With MACE-MPA-0 (machine-learned potential), we obtain for TiVC2 [P4/mmm] a shear modulus (Hill average) of 195.4 GPa, a Young's modulus (Hill average) of 485.5 GPa, an elastic constant C11 of 570.5 GPa, an elastic constant C12 of 240.0 GPa, an elastic constant C13 of 133.8 GPa and an elastic constant C33 of 671.9 GPa.
With DFT (LDA), we obtain for CsBiO3 [Pm-3m] a shear modulus (Hill average) of 66.29 GPa, a Young's modulus (Hill average) of 160.7 GPa, an elastic constant C11 of 198.9 GPa, an elastic constant C12 of 40.02 GPa, an elastic constant C44 of 58.74 GPa and a Poisson's ratio (Hill average) of 0.212.
With SevenNet-0 (machine-learned potential), we obtain for zinc metasilicate [R32] a shear modulus (Hill average) of 67.46 GPa, a Young's modulus (Hill average) of 181.3 GPa, an elastic constant C11 of 306.1 GPa, an elastic constant C12 of 202.3 GPa, an elastic constant C13 of 92.10 GPa and an elastic constant C33 of 355.9 GPa.
Calculations on MgSb2O6 [P-421m] with MACE-MPA-0 (machine-learned potential) yield a shear modulus (Hill average) of 74.89 GPa, a Young's modulus (Hill average) of 191.1 GPa, an energy relative to the P42/mnm order of 128.3 meV/atom, a Poisson's ratio (Hill average) of 0.276, a longitudinal speed of sound in a polycrystal of 6.579 km/s and a transverse speed of sound in a polycrystal of 3.660 km/s.
Calculations on indium monosulfide [P63/mmc] with PET-OMAD-S+D3(BJ) (machine-learned potential) yield a shear modulus (Hill average) of 18.76 GPa, a Young's modulus (Hill average) of 48.12 GPa, an elastic constant C11 of 80.89 GPa, an elastic constant C12 of 24.06 GPa, an elastic constant C13 of 17.42 GPa and an elastic constant C33 of 58.27 GPa.
Calculations on CoPtAl2 [P4/mmm] with PET-OMat-S (machine-learned potential) yield a shear modulus (Hill average) of 45.27 GPa, a Young's modulus (Hill average) of 125.0 GPa, an elastic constant C11 of 185.1 GPa, an elastic constant C12 of 169.0 GPa, an elastic constant C13 of 163.5 GPa and an elastic constant C33 of 212.1 GPa.
With CHGNet 0.3.0 (machine-learned potential), we obtain for rock-salt LaS [Fm-3m] a shear modulus (Hill average) of 18.56 GPa, a Young's modulus (Hill average) of 51.74 GPa, an elastic constant C11 of 128.8 GPa, an elastic constant C12 of 57.34 GPa, an elastic constant C44 of 11.58 GPa and a Poisson's ratio (Hill average) of 0.394.
With GFN1-xTB (tight binding), we obtain for Ga2AlPAs2 [I-4m2] a shear modulus (Hill average) of 31.35 GPa, a Young's modulus (Hill average) of 80.73 GPa, an elastic constant C11 of 111.2 GPa, an elastic constant C12 of 30.60 GPa, an elastic constant C13 of 48.73 GPa and an elastic constant C33 of 91.88 GPa.